DFT results

Compound; Symmetry; System; Functional; Remark; Result; experiment
Al2SbBi; P-4m2; -; DFT (r2SCAN); -; "theoretical density 5.186 g/cc; average distance from each atom to its closest neighbor 2.704 Å; lattice parameter a 4.433 Å; lattice parameter c 6.269 Å; average distance from the Al site to its 4 nearest neighbors 2.715 Å"; -
Ti2MoSe2Te4; P3m1; -; rVV10; -; "theoretical density 6.037 g/cc; average distance from each atom to its closest neighbor 2.730 Å; lattice parameter a 3.637 Å; lattice parameter c 20.65 Å; average distance from the Ti site to its 6 nearest neighbors 2.711 Å"; -
CdTe (cadmium telluride); P-3m1; -; rev-vdW-DF2; doubtful; "theoretical density 5.905 g/cc; lattice parameter c 7.280 Å"; CdTe (phase not stated): density 5.87 g/cm³ (4 K)
Sc6Sn2As; P-62m; -; DFT (r2SCAN); -; "theoretical density 4.818 g/cc; average distance from each atom to its closest neighbor 2.883 Å; lattice parameter a 7.722 Å; lattice parameter c 3.885 Å; mean first-shell distance ⟨R⟩ for the Sc site 3.184 Å"; -
Au2C2N2SeS; Pm; -; DFT (PBEsol); -; "theoretical density 4.921 g/cc; average distance from each atom to its closest neighbor 1.520 Å; lattice parameter a 6.410 Å; lattice constant b 4.099 Å; lattice parameter c 7.735 Å; β angle of the conventional unit cell 112.4 °"; -
In2B2Al3Sb7; R3m; -; DFT (r2SCAN); -; "theoretical density 5.053 g/cc; average distance from each atom to its closest neighbor 2.544 Å; lattice parameter a 4.264 Å; lattice parameter c 74.17 Å; average distance from the B site to its 4 nearest neighbors 2.482 Å"; -
filled beta-cristobalite-type CsTaN2; -; -; hybrid DFT (HSE06); -; "theoretical density 6.479 g/cc; average distance from each atom to its closest neighbor 2.363 Å; lattice parameter a 8.883 Å; average distance from the Ta site to its 4 nearest neighbors 1.923 Å"; a = 8.743 Å
Ru3Ag2Co2; C2/m; -; DFT (PBEsol); -; "theoretical density 11.17 g/cc; average distance from each atom to its closest neighbor 2.525 Å; lattice parameter a 11.75 Å; lattice constant b 2.653 Å; lattice parameter c 6.497 Å; β angle of the conventional unit cell 110.8 °"; -
Sn8TeO7; Cm; -; r²SCAN+rVV10; -; "theoretical density 5.482 g/cc; average distance from each atom to its closest neighbor 2.167 Å; lattice parameter a 9.823 Å; lattice constant b 6.763 Å; lattice parameter c 11.18 Å; β angle of the conventional unit cell 104.0 °"; -
HfZrPtS6; Cm; -; r²SCAN+rVV10; -; "theoretical density 5.672 g/cc; average distance from each atom to its closest neighbor 2.465 Å; lattice parameter a 13.44 Å; lattice constant b 3.613 Å; lattice parameter c 8.252 Å; β angle of the conventional unit cell 106.2 °"; -
Sn3In2Se3Te3; C2/m; -; DFT (r2SCAN); -; "theoretical density 6.202 g/cc; average distance from each atom to its closest neighbor 2.895 Å; lattice parameter a 13.56 Å; lattice constant b 6.047 Å; lattice parameter c 8.369 Å; β angle of the conventional unit cell 109.8 °"; -
Hf2ZrSnTe6S2; P2/m; -; r²SCAN+rVV10; -; "theoretical density 6.422 g/cc; average distance from each atom to its closest neighbor 2.724 Å; lattice parameter a 9.470 Å; lattice constant b 3.896 Å; lattice parameter c 9.790 Å; β angle of the conventional unit cell 91.28 °"; -
MoCu3S4; Imm2; -; DFT (r2SCAN); -; "theoretical density 4.447 g/cc; average distance from each atom to its closest neighbor 2.268 Å; lattice parameter a 7.478 Å; lattice constant b 7.608 Å; lattice parameter c 10.89 Å"; -
RuNiAl2; P4/mmm; -; DFT (r2SCAN); -; "theoretical density 7.049 g/cc; average distance from each atom to its closest neighbor 2.539 Å; lattice parameter a 2.977 Å; lattice parameter c 5.679 Å; average distance from the Ru site to its 8 nearest neighbors 2.538 Å"; -
half-Heusler ErNiSb; -; +1% biaxial strain in the (110) plane; DFT (PBEsol); -; "theoretical density 9.337 g/cc; average distance from each atom to its closest neighbor 2.704 Å; minimum first-shell coordination distance d_min of Er 2.711 Å; maximum first-shell bond length around erbium 2.725 Å; out-of-plane strain normal to (110) -0.746 %"; -
Ba3Co; Cmmm; -; DFT (r2SCAN); -; "theoretical density 4.128 g/cc; average distance from each atom to its closest neighbor 3.005 Å; lattice parameter a 6.202 Å; lattice constant b 14.03 Å; lattice parameter c 4.353 Å; average distance from the Co site to its 6 nearest neighbors 3.016 Å"; -